{"formula": "Mg2Sc2Ir4B", "sg": "I4/mmm", "case": "Sn on the Mg site, 1 out of 8", "xc": "GAM", "DOS near E_F (about ±0.4 eV) [states/eV per atom]": 0.316}
{"formula": "Ba2AuSe", "sg": "Cmcm", "xc": "vdW-DF2", "DOS near E_F (about ±0.4 eV) [states/eV per atom]": 0.607}
{"formula": "9R-BaRuO3", "sg": "R-3m", "case": "In on the Ru site (site 1 of 2), 1 out of 6", "xc": "DFT (r2SCAN)", "DOS near E_F (about ±0.4 eV) [states/eV per atom]": 0.572}
{"formula": "Ca2MgZn3", "sg": "R-3m", "case": "Ga substituting for Zn, 1 in 12", "xc": "MGGAC", "DOS near E_F (about ±0.4 eV) [states/eV per atom]": 0.518}
{"formula": "Zr5Ga4", "sg": "P63/mcm", "xc": "DFT (PBEsol)", "DOS near E_F (about ±0.4 eV) [states/eV per atom]": 0.889}
{"formula": "La5Rh2Au", "sg": "Fmmm", "case": "neutral Rh vacancy (site 1 of 2), 32-atom cell", "xc": "DFT (PBEsol)", "DOS near E_F (about ±0.4 eV) [states/eV per atom]": 1.181}
{"formula": "Hf3N", "sg": "R-3c", "xc": "hybrid DFT (HSE06)", "DOS near E_F (about ±0.4 eV) [states/eV per atom]": 0.478}
{"formula": "ScTiCu4Al2", "sg": "Fddd", "xc": "MS-PBEl", "DOS near E_F (about ±0.4 eV) [states/eV per atom]": 0.318}
{"formula": "TaPd7", "sg": "C2/m", "case": "Ag substituting for Pd (next to 8 Pd and 4 Ta), 1 in 28", "xc": "DFT (PBEsol)", "DOS near E_F (about ±0.4 eV) [states/eV per atom]": 0.562}
{"formula": "Mg4Ta3TiN8", "sg": "R-3m", "case": "C on the N site (next to 3 Mg, 2 Ta and 1 Ti), 1 out of 16", "xc": "DFT (r2SCAN)", "DOS near E_F (about ±0.4 eV) [states/eV per atom]": 0.256}
{"formula": "Nb5Cu4Si4", "sg": "I4/m", "case": "Au on the Cu site, Au doping level: 25%", "xc": "DFT (r2SCAN)", "DOS near E_F (about ±0.4 eV) [states/eV per atom]": 0.328}
{"formula": "Cr6AlP", "sg": "Pm-3", "case": "Se substituting for P, 1 in 4", "xc": "r2SCAN+SOC", "DOS near E_F (about ±0.4 eV) [states/eV per atom]": 0.684}
{"formula": "ScCu5Ga7", "sg": "Cm", "case": "Al on the Ga site (next to 4 Cu, 9 Ga and 1 Sc), 1 out of 14", "xc": "DFT (r2SCAN)", "DOS near E_F (about ±0.4 eV) [states/eV per atom]": 0.248}
{"formula": "WCoGe2Si2", "sg": "P4/mmm", "case": "neutral Ge vacancy, cell size N_atoms = 24", "xc": "HSE12s", "DOS near E_F (about ±0.4 eV) [states/eV per atom]": 0.180}
{"formula": "LaGaAl", "sg": "P63/mmc", "case": "Ge on the Ga site, 1 out of 8", "xc": "MS-PBEl", "DOS near E_F (about ±0.4 eV) [states/eV per atom]": 0.552}
{"formula": "Ta2Fe3Sn", "sg": "P63/mmc", "xc": "DFT (r2SCAN)", "DOS near E_F (about ±0.4 eV) [states/eV per atom]": 0.769, "spin polarization P close to the Fermi level [%]": 41.90, "maximum local spin moment [μ_B]": 2.382}
{"formula": "Zr2Ta2MoC5", "sg": "C2/m", "xc": "hybrid DFT (HSE06)", "DOS near E_F (about ±0.4 eV) [states/eV per atom]": 0.218}
{"formula": "Sc7CBr12", "sg": "R3", "xc": "hybrid DFT (HSE06)", "remark": "doubtful: a missing or small moment may come from starting with too little spin, or none", "DOS near E_F (about ±0.4 eV) [states/eV per atom]": 0.301}
{"formula": "MnCo4Ga3", "sg": "R-3m", "case": "Ru on the Co site (8-fold site), 1 out of 16", "xc": "DFT (PBEsol)", "remark": "doubtful: the average over energy may be far from the value at the Fermi level itself, and can even change the other way", "DOS near E_F (about ±0.4 eV) [states/eV per atom]": 0.618, "spin polarization P close to the Fermi level [%]": 30.66}
{"formula": "Y2Pd4CuGa3", "sg": "C222", "case": "Ag substituting for Pd (site 2 of 3), 1 in 12", "xc": "hybrid DFT (HSE06)", "DOS near E_F (about ±0.4 eV) [states/eV per atom]": 0.423}
{"formula": "Mn6AlGa2B6", "sg": "C2/m", "xc": "DFT (r2SCAN)", "remark": "doubtful: the cells may be in different spin or electronic states, so their differences needn't come from the stated change", "DOS near E_F (about ±0.4 eV) [states/eV per atom]": 0.599, "spin polarization P close to the Fermi level [%]": -27.70, "maximum local spin moment [μ_B]": 2.319}
{"formula": "Sr3PtIn3Sn2", "sg": "P-62m", "xc": "DFT (r2SCAN)", "DOS near E_F (about ±0.4 eV) [states/eV per atom]": 0.414}
{"formula": "HfTi2N4", "sg": "Cmcm", "case": "neutral N vacancy (next to 4 Ti), cell size N_atoms = 42", "xc": "DFT (PBEsol)", "DOS near E_F (about ±0.4 eV) [states/eV per atom]": 0.109}
{"formula": "Au8Ag2InSn", "sg": "C2/m", "xc": "DFT (r2SCAN)", "DOS near E_F (about ±0.4 eV) [states/eV per atom]": 0.271, "alloy formation enthalpy from the C2/m parent compounds Au4AgIn and Au4AgSn [meV/atom]": 0.569}
{"formula": "In8SeS3", "sg": "Cm", "xc": "hybrid DFT (HSE06)", "DOS near E_F (about ±0.4 eV) [states/eV per atom]": 0.187, "alloy formation enthalpy from the Cmcm parent compounds In2Se and In2S [meV/atom]": 2.789}
{"formula": "Ti2N2S", "sg": "P63/mmc", "xc": "DFT-LDA", "DOS near E_F (about ±0.4 eV) [states/eV per atom]": 0.063}
{"formula": "IrNi6Cu", "sg": "P4/mmm", "case": "Mn on the Ir site, 1 out of 4", "xc": "r2SCAN+rVV10", "DOS near E_F (about ±0.4 eV) [states/eV per atom]": 0.963, "spin polarization P close to the Fermi level [%]": -51.63, "total magnetization of the cell [μ_B]": 22.95, "maximum local spin moment [μ_B]": 3.712}
{"formula": "InAu7Ge2", "sg": "I4/mmm", "case": "Ni on the Au site (4-fold site), Ni doping level: 7.14%", "xc": "DFT (r2SCAN)", "DOS near E_F (about ±0.4 eV) [states/eV per atom]": 0.369}
{"formula": "La2Cu3ZnAl4", "sg": "P-4m2", "case": "neutral Zn antisite on the Cu site (4-fold site), cell size N_atoms = 30", "xc": "DFT (PBEsol)", "DOS near E_F (about ±0.4 eV) [states/eV per atom]": 0.562}
{"formula": "YSc2InN", "sg": "P4/mmm", "xc": "optB88-vdW", "DOS near E_F (about ±0.4 eV) [states/eV per atom]": 0.491}
{"formula": "Ce5Fe2B6", "sg": "R-3m", "case": "neutral N interstitial, 52-atom cell", "xc": "DFT (PBEsol)", "DOS near E_F (about ±0.4 eV) [states/eV per atom]": 1.042}
{"formula": "Ge3SnPb4", "sg": "Cm", "xc": "DFT (r2SCAN)", "DOS near E_F (about ±0.4 eV) [states/eV per atom]": 0.205}